| crystal | symmetry | method | result |
|---|---|---|---|
| Ga2GeO5 | No. 58 | HSE06 | calculated energy band gap 4.48 eV |
| ReAl2 | P6222 | r²SCAN | compression modulus 194 GPa |
| Hg3W8Se16(0001) surface | No. 164 | r2SCAN+rVV10 | surface energy 0.19 J/m² |
| Ni4SiB | No. 62 | r²SCAN | formation energy -0.40 eV per atom |